Task: estimate the rVV10 result for Ge2P2Te5 in P-3m1.
Answer: lowest optical phonon at the zone centre (negative if imaginary) -113.5 cm⁻¹

Q: What does MACE-MPA-0 (machine-learned potential) give for BaZnPt2O6 in Amm2?
A: The lowest optical phonon at the zone centre (negative if imaginary) is 66.14 cm⁻¹.

Task: estimate the DFT-PBEsol result for ZrNi2Sn in P63/mmc.
Answer: lowest optical phonon at the zone centre (negative if imaginary) 95.23 cm⁻¹, resistivity from phonons at 300 K (in the basal plane) 26.05 μΩ cm, resistivity from phonons at 300 K (along c) 72.49 μΩ cm, electron-phonon coupling constant λ 0.338 and electrons' mean free path at 300 K 5.639 nm

Q: What does DFT-PBEsol give for SnPbGe₄ in Imm2 (strained +4.5% in shear between [010] and [100])?
A: The lowest optical phonon at the zone centre (negative if imaginary) is 29.51 cm⁻¹.

Task: estimate the DFT-PBEsol result for Al₃GaS₄Se₂ in Cm (constrained to the Al₃InS₄Se₂ lattice).
Answer: lowest optical phonon at the zone centre (negative if imaginary) 50.95 cm⁻¹

Task: estimate the PET-OMat-S (machine-learned potential) result for NiAu₂CuSn₂ in Immm (at 4 gigapascals).
Answer: lowest optical phonon at the zone centre (negative if imaginary) 51.16 cm⁻¹

Task: estimate the DFT-HSE06 result for Ba₂CuAl in R3m.
Answer: lowest optical phonon at the zone centre (negative if imaginary) 52.80 cm⁻¹

Task: estimate the DFT-r2SCAN result for YLiSSe in Cmm2.
Answer: lowest optical phonon at the zone centre (negative if imaginary) 35.76 cm⁻¹

Task: estimate the DFT-r2SCAN result for Nb₂Pt in I4/mcm (at 12 gigapascals).
Answer: lowest optical phonon at the zone centre (negative if imaginary) 88.96 cm⁻¹

Task: estimate the DFT-PBEsol result for Sc2Co3Ga in R-3m (+0.5% uniaxial strain along [1-100]).
Answer: lowest optical phonon at the zone centre (negative if imaginary) 96.05 cm⁻¹

Task: estimate the DFT-PBEsol result for hexagonal palladium monotelluride (uniaxial strain ∥ [11̄00]: -1.2%).
Answer: lowest optical phonon at the zone centre (negative if imaginary) 75.87 cm⁻¹

Task: estimate the PET-MAD-S 1.6+D3(BJ) (machine-learned potential) result for HfSnO₄ in Cmmm (at 2.5 gigapascals).
Answer: lowest optical phonon at the zone centre (negative if imaginary) 107.1 cm⁻¹, mean lattice thermal conductivity at 300 K 33.73 W/(m K) and mean lattice thermal conductivity at 300 K with a single isotope of each element 34.40 W/(m K)

Task: estimate the DFT-PBEsol result for CaLiAuAl in Cmc2₁.
Answer: lowest optical phonon at the zone centre (negative if imaginary) 58.63 cm⁻¹, electron-phonon coupling constant λ 0.368 and electrons' mean free path at 300 K 7.464 nm

Q: What does rVV10 give for SnPt₂S₄Se₂ in P3m1 (uniaxial strain ∥ [11̄00]: +1.5%)?
A: The lowest optical phonon at the zone centre (negative if imaginary) is 26.14 cm⁻¹.

Q: What does PET-OMat-S (machine-learned potential) give for Cd3Zn4Se7 in R3?
A: The lowest optical phonon at the zone centre (negative if imaginary) is 49.68 cm⁻¹.

Task: estimate the PET-OMat-S (machine-learned potential) result for barium metavanadate in C2/m.
Answer: lowest optical phonon at the zone centre (negative if imaginary) 62.97 cm⁻¹